| crystal | space group | case | method | remark | surface energy [J m⁻²] |
|---|---|---|---|---|---|
| rhombohedral In3Se2(0001) surface | R-3m, no. 166 | - | r2SCAN+rVV10 | - | 0.16 |
| rhombohedral MgBi3O6(21-34) surface | R-3, no. 148 | - | DFT (r2SCAN) | perhaps lowered by a distortion | 0.27 |
| CaPtO3 | Cmcm | (001) surface | DFT (r2SCAN) | - | 1.74 |
| orthorhombic In4Rh2Hf5(1 0 0) surface | Pbam, no. 55 | - | DFT (r2SCAN) | - | 1.62 |
| orthorhombic Zn3Hf2(1 3 0) surface | Cmcm, no. 63 | - | DFT (r2SCAN) | - | 1.88 |
| Nb3Bi | Pm-3n | (310) surface | DFT (r2SCAN) | - | 1.86 |
| monoclinic AsTeSe3(1 0 -2) surface | P21/m, no. 11 | - | r2SCAN+rVV10 | perhaps lowered by a distortion | 0.18 |
| hexagonal Laves phase Ir2Mg(20-23) surface | - | - | DFT (r2SCAN) | - | 2.00 |
| trigonal Bi2Ge2S5(0001) surface | P-3m1, no. 164 | - | r2SCAN+D4 | - | 0.12 |
| tetragonal Ni5Fe4(1 0 9) surface | I4/mmm, no. 139 | - | DFT (r2SCAN) | - | 2.32 |
| rhombohedral GaZn3LuO6(11-20) surface | R3m, no. 160 | - | DFT (r2SCAN) | - | 1.19 |
| rhombohedral NaGe3SbTe5(10-17) surface | R3m, no. 160 | - | r2SCAN+rVV10 | - | 0.38 |